DFT results

When Nb substituting for Ti at the unstable stacking fault for 1/3[-12-10] slip on (10-10) in hexagonal titanium (Ti) (P63/mmc) is calculated with RPBE on r2SCAN geometries (remark: not checked against measurements), the E_seg at the site nearest the fault plane, negative for binding is -0.208 eV.